Calculated properties

formula	case	theory	work function φ [eV]
Rh<sub>4</sub>Ni<sub>5</sub>	(100)-oriented film, ~8 Å thick ({110} of the parent cubic lattice), outermost Ni replaced by Pt	PBEsol	4.82